Computed values

| formula | space group | functional | remark | result | experimental value |
|---|---|---|---|---|---|
| tapiolite FeTa₂O₆ | - | r2SCAN meta-GGA | - | density 8.21 g/cm³; energy above competing phases -14 meV/atom; cohesive energy 6.92 eV/atom | density = 7.9 g/cm³ (tapiolite, 298 K) |
| Bi2GaTe2Br5 | P-1 | r²SCAN+rVV10 | - | net moment 0.00 μB/atom | - |
| Al(SO4)F | Pnna | HSE06 hybrid DFT | - | volume 13.3 Å³/atom | - |
| triclinic Ca₂Ni₃F₁₅ | P1, No. 1 | r²SCAN+U | - | net moment 0.05 μB/atom | - |
| scheelite-type KIO₄ | - | r2SCAN meta-GGA | - | energy of formation -0.76 eV/atom | formation enthalpy = -467.2 kJ/mol (298 K) |
| rhombohedral Sm₄YbNi₂B₆ | R3̄m, No. 166 | r2SCAN meta-GGA | 4f levels left out | calculated band gap 0.00 eV | - |
| orthorhombic MgB₄C₂N₂ | Cmce, No. 64 | r2SCAN meta-GGA | - | volume 9.7 Å³/atom | - |
| tetragonal NdAgAs₂ | P4/nmm, No. 129 | DFT (PBE) | 4f moments left out | net moment 0.00 μB/atom | - |